{"compound": "CrRh", "space_group": "Pmma, #51", "method": "r2SCAN", "calculated E_g [eV]": 0.00}
{"compound": "Pb(AsF6)2", "space_group": "P-4m2", "method": "HSE06", "calculated E_g [eV]": 7.32}
{"compound": "Cs2NaZrOF5", "space_group": "I4mm, #107", "method": "HSE06", "calculated E_g [eV]": 6.72}
{"compound": "Ga2SiS", "space_group": "I-42d", "method": "HSE06", "calculated E_g [eV]": 2.12}
{"compound": "C14H10N2O6V", "space_group": "P-1", "method": "HSE06", "calculated E_g [eV]": 3.38}
{"compound": "Cs6VF12", "space_group": "R-3", "method": "HSE06", "calculated E_g [eV]": 0.00}
{"compound": "SrAgScTe2Se", "space_group": "Cmcm", "method": "r2SCAN+rVV10", "calculated E_g [eV]": 0.79}
{"compound": "TaV3Se8", "space_group": "R-3m, #166", "method": "r2SCAN+rVV10", "calculated E_g [eV]": 0.00}
{"compound": "KTl2Cu2F7", "space_group": "I4/mmm, #139", "method": "r2SCAN+U", "calculated E_g [eV]": 1.93}
{"compound": "La2PdPtO6", "space_group": "C2/m, #12", "method": "HSE06", "calculated E_g [eV]": 2.33}
{"compound": "Tb2Co3Si5", "space_group": "Ibam", "method": "r2SCAN", "remark": "4f levels left out", "calculated E_g [eV]": 0.00}
{"compound": "RbTl2SbO4", "space_group": "Cm, #8", "method": "HSE06", "calculated E_g [eV]": 3.32}
{"compound": "KIrHCl6", "space_group": "P1, #1", "method": "HSE06", "calculated E_g [eV]": 1.50}
{"compound": "VMo2Te4Se2", "space_group": "P3m1", "method": "r2SCAN+rVV10", "calculated E_g [eV]": 0.00}
{"compound": "Cs2WI2Cl4", "space_group": "I4/mmm, #139", "method": "HSE06", "calculated E_g [eV]": 1.39}
{"compound": "CsNaTiBr6", "space_group": "P312", "method": "HSE06", "calculated E_g [eV]": 2.95}